First-principles data

hydroxylated rutile SnO$_{2}$(110) with 4.7 terminal OH and 4.7 μ-OH per nm², reaction O-H* + SnBr4 → O-SnBr3* + HBr (first ligand exchange), surface supercell of 1.29 nm² by r2SCAN+rVV10 (remark: sensitive to the slab's thickness) → d(H–Br) at the TS (bond formed) 1.48 Å, d(Sn–O) at the TS (bond formed) 1.95 Å, R(O-H) in the transition-state geometry, bond broken 1.82 Å, R(Sn-Br) in the transition-state geometry, bond broken 3.92 Å, lower bound on the size of the imaginary frequency along the reaction coordinate at the TS 35 cm^-1